DFT results

Crystal & Space group & Case & Method & Remark & Result \\
\hline
Ge & P63/mmc & Si on Ge's site at the I3 (T2) stacking fault on (0001), charge 0, relative to its site in the bulk & PBEsol on rescaled r²SCAN geometries (VASP) & not checked against measurements & E$_{site}$ at d = 1.2 Å from the fault center (hexagonal layer) 0.009 eV; E$_{seg}$ (cubic stacking, 2.1 Å from the fault midplane) -0.009 eV \\
Al$_2$O$_3$/Al$_{0.25}$Ga$_{0.75}$N(0001) interface with a nearby nitrogen vacancy & - & interface 1: Al$_2$O$_3$ on the (0001) Ga-terminated face of Al$_{0.25}$Ga$_{0.75}$N, site 1.5 Å into the Al$_{0.25}$Ga$_{0.75}$N, 1 Al + 3 Ga bonded & HISS & one site in one model; shallow levels aren't counted; the defect moves or rebonds away from this site & preferred charge state in the p-type limit (Fermi level at the Al$_{0.25}$Ga$_{0.75}$N VBM) 3 e; q(E$_F$ = E$_{CBM}$), Al$_{0.25}$Ga$_{0.75}$N -1 e \\
amorphous Al$_2$O$_3$ with 7.2 OH/nm² & - & isopropoxodimethylaluminium adsorbed on a full inhibitor layer of acetic acid (bound by AcOH + OH* → C2H3O2* + H2O; 5.4 per nm²), slab cell with a surface area of 1.11 nm² & rev-vdW-DF2//r²SCAN+rVV10 & not checked against measurements; one patch of a glass that a learned potential made; the reference layer relaxed to a lower form; the slab has a lower form & molecular E$_{ads}$, negative for exothermic adsorption -1.28 eV \\
gas-phase dissociative ionization e⁻ + NEt2 → CH3CHNCH2CH3⁺ + H + 2 e⁻ & - & parent molecule: diethylaminyl radical & PBE0-D3(BJ)//ωB97X-D3(BJ) & not checked against measurements & thermochemical onset at 0 K 9.71 eV \\
low-density amorphous InGaZnO$_4$ (5.24 g/cm³) & - & In atom (bonded to 5 O; 2.63 Å from the defect) at an O vacancy (charge +2; the missing O was bonded to 1 In and 2 Ga; nearest metals Ga at 1.9 Å, Ga at 2.0 Å, In at 2.6 Å, In at 3.0 Å and Zn at 3.5 Å) & r²SCAN & such values missed their lab check, which had only other elements; a learned potential made the glass & ¹¹⁵In C_Q 156 MHz; EFG asymmetry parameter η 0.37 \\
clean Pt(111) & - & ordered monolayer of the thiol C8H18S (R-SH → RS* + ½ H2, R = octyl), 5 molecules/nm², 1 per cell & BEEF-vdW on rev-vdW-DF2 geometries & this kind of calculation missed its lab check; such changes were mostly too negative & work function change upon coating -2.19 eV \\
a-InGaZnO (In:Ga:Zn = 2:1:2) & - & Zn atom (bonded to 4 O; 3.40 Å from the defect) at interstitial H (charge -1; as H on metal; nearest metals Zn at 1.7 Å, Zn at 1.7 Å, In at 2.7 Å, In at 3.2 Å and Zn at 3.4 Å) & LAK on r²SCAN geometries & such values missed their lab check; a learned potential made the glass; usually not the lowest form at this charge & ⁶⁷Zn quadrupole coupling C_Q (eQV_zz/h) 25.2 MHz \\
amorphous In-Ga-Zn oxide (In:Ga:Zn = 3:1:2) & - & O atom (bonded to 1 In and 2 Ga at 1.82 to 2.17 Å), defect-free, quenched sample 5 & r²SCAN & such values missed their lab check; a learned potential made the glass & NQCC C_Q for ¹⁷O 5.20 MHz; EFG asymmetry parameter η 0.15 \\
gaseous CoCl2⁺ & - & quintet, cation of: cobalt dichloride & r²SCAN-D4//ωB97X-D3(BJ) & the triplet is spin-contaminated, so the true gap may differ much & ΔE$_{elec}$(triplet − quintet) 1.17 eV \\
CH$_3$CCHCCH$_2$ adsorbed on the Al/Ni termination of NiAl(110) & - & - & rev-vdW-DF2 & this method missed its lab check & formation energy (reference species: CH$_4$(g), H$_2$(g)) 5.33 eV \\
Sc substituting for Al paired with O substituting for N at the 180° domain wall on (21$\bar{3}$0) in wurtzite AlN & - & IDB* structure, kink-kink separation 2.5 cells, kink-mediated wall motion using the existing kinks, charge q = +1, defect at (0.333, 0.667, 0) + (-0.333, 0.333, 0) in nonpolar-parent fractional coordinates, areal density 1/(82 Å²) on the wall & HSE06 on r²SCAN+rVV10 geometries & not checked against measurements & barrier to domain-wall motion in the defect-free reference, same wall area 1.011 eV \\
porous OSG low-k dielectric (SiCOH) with Si:CH3 = 3:2 (represented by Si$_{27}$C$_{18}$O$_{45}$H$_{54}$) & - & reaction Si-CH3 + HCl → Si-Cl + CH4 of one molecule with one Si-CH3 bond, at the saddle point for one representative bond, initial d(Si–C) = 1.83 Å, attacked Si bound to 3 O + 1 C, leaving C to 3 H + 1 Si, initial angles to the bond at C = 110°, 110°, 112° & r²SCAN+rVV10 & the glass is a bond-switching model & net atomic charge on the attacked Si (Bader) 3.17 e; Bader charge of the leaving carbon -0.52 e; Bader charge on the Cl atom of the molecule -0.67 e; AIM charge on the hydrogen atom being transferred 0.18 e \\
the reaction H2* → 2 H* on Ir(111) precovered with 7.8 F per nm² & - & 1.03 nm² cell & harmonic transition-state theory on rev-vdW-DF2 & this method missed its lab check on clean surfaces' barriers & log10 of the backward rate constant in site⁻¹ s⁻¹ at 300 °C and unit coverages 11.3; log10(reaction probability per collision from the gas) at 300 °C, site blocking by the layer ignored 0.0 \\
unsupported (100) nanosheet comprising 8 cationic layers of orthorhombic Pbcn-ZrO$_2$ & - & indexing cell: 5.0 × 5.6 × 5.2 Å, adsorbates: none & HSE06 on r²SCAN+rVV10 geometries & not checked against measurements; the Pbcn crystal isn't quite a minimum; it may have no barrier to the lower form; only metastable; the k-mesh can miss a band edge & IP (average of both sides) 7.99 eV; E$_{vac}$ − E$_{CBM}$ averaged over both faces 3.07 eV; theoretical band-gap energy (counting any surface states) 4.92 eV \\
the C54 TiSi2(001) / 4 atomic planes of bcc Mo(110) / C54 TiSi2(001) junction & - & listed from the bottom up, matched at 4:11:4 surface cells, strained by up to 2.6%, each crystal's close-packed rows turned from the last one's by 13° then 13°, with a the shortest axis and c the longest & RPBE & the same calculation in r2SCAN missed its lab check; an idealized interface & ideal work of adhesion between the molybdenum layer and the TiSi$_2$ above it 3.53 J/m^2 \\
ring opening of adsorbed cyclo[CCHCHCHCHCH] to CHCHCHCHCCH* on Mo(111) & - & - & optB88-vdW//rev-vdW-DF2 & the same calculation in rev-vdW-DF2 missed its lab check & forward activation barrier from the adsorbed reactant 0.58 eV \\
gas-phase reaction ZnCl(OtBu) → Zn(OtBu) + Cl & - & - & ωB97M-V//PBE0-D3(BJ) & - & bond dissociation enthalpy at 298 K 441.1 kJ/mol; ΔG$_r$ at 298 K and 1 bar 402 kJ/mol; ΔG$_r$ at 500 K and 1 bar 374 kJ/mol; ΔG$_r$ at 700 K and 1 bar 346 kJ/mol \\
gaseous CF2Br⁺ & - & singlet, cation of: bromodifluoromethyl radical & ωB97X-D3(BJ) & - & C–F distance (center to ligand) 1.252 Å; r(C-Br) 1.777 Å; angle subtended at C by Br and F 122 degrees; ∠F–C–F 115 degrees \\
reaction Ru(acac)3* → Ru(CH3C(O)CC(CH3)O)(acac)2* + H* on Al-terminated RuAl(100) precovered with 1.2 acac per nm² & - & 1.61 nm² cell, acac: acetylacetonate & harmonic transition-state theory on rev-vdW-DF2 & this method missed its lab check on clean surfaces' barriers; the barrier may be too high, as the path starts above the reactants' lowest state; may be too fast, as any rise to the separated fragments isn't counted & log10 of the rate constant of the forward reaction in s⁻¹ at 200 °C -10.7; log10 of the rate constant of the forward reaction in s⁻¹ at 300 °C -6.8; log10 of the rate constant of the forward reaction in s⁻¹ at 400 °C -4.0 \\
gas-phase dissociation GaMeEt → GaMe + C2H5 & - & - & CCSD(T)//ωB97X-D3(BJ) & not checked against measurements & dissociation energy at 0 K 1.18 eV \\
gaseous InMe2(NCO) & - & name: (isocyanato)dimethylindium & binary-encounter-Bethe (BEB) theory on Hartree-Fock orbitals with an ωB97M-V threshold & not checked against measurements & electron-impact TICS at 10 eV 0.0359 Å²; electron-impact TICS at 12 eV 0.421 Å²; electron-impact TICS at 15 eV 1.43 Å²; electron-impact TICS at 20 eV 4.16 Å²; electron-impact TICS at 30 eV 8.38 Å²; electron-impact TICS at 50 eV 12.4 Å² \\
strontium aluminum germanide SrAl$_2$Ge$_2$ & P$\bar{3}$m1 & relaxed using the r2SCAN functional & HSE06 + Boltzmann transport with a constant mean free path & not checked against measurements; its Fermi surface is small, so slight doping could change this greatly; it has a gap, or nearly one, in some functional, so may be no metal; it may really have a gap in this method & transverse ordinary magnetoresistance Δρ/ρ$_0$ (three-axis mean, B × mean free path = 100 T·nm) 8.3 %; transverse ordinary magnetoresistance Δρ/ρ$_0$ (three-axis mean, B × mean free path = 1000 T·nm) 330 %; three-axis-averaged longitudinal orbital magnetoresistance at Bλ = 100 T·nm 2.5 %; three-axis-averaged longitudinal orbital magnetoresistance at Bλ = 1000 T·nm 22 % \\
hydroxylated ($\bar{1}$11) surface of monoclinic HfO$_2$ with 2.3 terminal and 2.3 bridging OH groups per nm² & - & C atom (in C3H7Cl2Si; bonded to 2 H, C and Si) of the adsorbed product of the step O-H* + Si(nPr)Cl3 → O-Si(nPr)Cl2* + HCl, areal coverage of 0.76 per square nanometer & HSE06 ΔSCF on r²SCAN+rVV10 geometries & not checked against measurements; the product may have lower forms & core-level C 1s binding-energy shift (relative to C bonded to 2 H, C and Si in gaseous Si(nPr)Cl3) -2.13 eV \\
SiO$_2$(101) (α-cristobalite, 4.9 single silanols/nm²) & - & band of the bend of OH bonded to Si (mixed with the bend of OH bonded to Hf and Si; Si-O stretch of OH bonded to Si; the 2nd highest in wavenumber of 3 such; one mode per cell) at the reacting site after the step O-H* + Hf(OMe)4 → O-Hf(OMe)3* + MeOH, A$_{cell}$ = 1.6 nm² & GGA-PBEsol & not checked against measurements; the product may have lower forms; rough, from few k-points & in-plane IR intensity per cell (x + y) 59 km/mol \\
a stack of MoSe2, MoSe2 and WSe2 (bottom to top) in AbA BcB AbA stacking & - & sites lettered from the bottom, anions in capitals, strained to a common lattice & rev-vdW-DF2 & not checked against measurements & valence-band maximum (VBM) vs. vacuum above the slab -5.175 eV; vacuum-aligned CBM (top-side vacuum reference) -4.135 eV \\
bare Mo(110) versus amorphous SiO2 with 4.1 F per nm² & - & initial uptake of MoCl5 after the inhibitor aniline (100 Pa; a layer with a one-molecule gap in each cell wherever it stays), precursor at 10 Pa & transition-state theory on optB88-vdW//r²SCAN+rVV10 (no better than guessing on published processes) & r2SCAN+rVV10 missed its lab check on sticking probabilities; first steps on ideal surfaces, not a film's selectivity; one patch of a glass that a learned potential made; the limits are for a further step that takes 1 s or no time; the slab has a lower form; this approach missed its lab check on selectivity; uptake on Mo(110) may be too high & lower limit of log10 of the uptake rate on Mo(110) over that on fluorinated SiO2 (250 °C) 9.8; lower limit of log10 of the uptake rate on Mo(110) over that on fluorinated SiO2 (400 °C) 8.8; lower limit of log10 of the uptake rate on Mo(110) over that on fluorinated SiO2 (550 °C) 8.0; upper limit of log10 of the uptake rate on Mo(110) over that on fluorinated SiO2 (250 °C) 13.0; upper limit of log10 of the uptake rate on Mo(110) over that on fluorinated SiO2 (400 °C) 14.1; upper limit of log10 of the uptake rate on Mo(110) over that on fluorinated SiO2 (550 °C) 14.9 \\
gas-phase reaction Ge(SiH3)Cl3 → GeCl3 + SiH3 & - & - & a collision-limit estimate on CCSD(T)//PBE0-D3(BJ) & not checked against measurements & upper bound on log10(k∞/s⁻¹) at 200 °C -14.6; upper bound on log10(k∞/s⁻¹) at 300 °C -8.9; upper bound on log10(k∞/s⁻¹) at 400 °C -4.8 \\
Sn⁺ formation with allyl radical loss by electron impact in the gas phase (e + Sn(C3H5) → Sn⁺ + C3H5 + 2e) & - & - & CCSD(T)//ωB97X-D3(BJ) & not checked against measurements & thermochemical onset at 0 K 9.17 eV \\
ordered In$_{0.125}$Al$_{0.875}$N & Cm & P on the N site (P$_{\mathrm{N}}$), ordered alloy, Wyckoff position 2a, coordinated by 4 Al at an average distance of 1.94 Å & DD-RSH-CAM & this charge state isn't settled & closest phosphorus–aluminum distance, charge state 0 2.24 Å; off-center displacement of P (charge state 0) 0.07 Å \\
P-site-doped InP (F-43m) with 6.1×10²⁰ Bi atoms per cm³ (3.12% of that sublattice) & - & regular array of uncharged dopant atoms, r2SCAN+rVV10-optimized cell of the undoped host, spin-orbit effects omitted & TASK on r²SCAN geometries & not checked against measurements & impurity potential seen by electrons 0.90 eV from E$_C$ at a crystal momentum transfer of 0.93 Å⁻¹ (rms matrix element × V$_{cell}$) 63 eV Å³ \\
clean W(110) & - & (cyclopentadienyl)tris(dimethylamido)hafnium adsorbed on a full inhibitor layer of thiophene (bound by thiophene → C4H4S*; 2.7 per nm²), less one molecule per cell,, slab cell with a surface area of 1.48 nm² & optB88-vdW//r²SCAN+rVV10 & not checked against measurements; its electronic state is in doubt & molecular E$_{ads}$, negative for exothermic adsorption -1.15 eV \\
amorphous In-Zn mixed oxide with a molar In-to-Zn ratio of 5:1 & - & In atom (neighbours O at 2.11, 2.13, 2.14, 2.19 and 2.24 Å; H at 1.92 Å; nearest metal In at 3.07 Å; 1.92 Å from the defect) at interstitial H (charge -1; as H on metal; nearest metals In at 1.9 Å, In at 1.9 Å, In at 2.1 Å, In at 3.0 Å and In at 3.2 Å) & HSE06 ΔSCF on r²SCAN geometries & not checked against measurements; a learned potential made the glass; usually not the lowest form at this charge; without the cell's charged background, about 0.2 eV higher per unit of positive charge & In 3d XPS binding energy shift vs. the mean over In atoms in the defect-free film -0.24 eV \\